MACE-MPA-0 (machine-learned potential) run on trigonal LaCrTeO6 in P-31m finished: bulk modulus = 72 GPa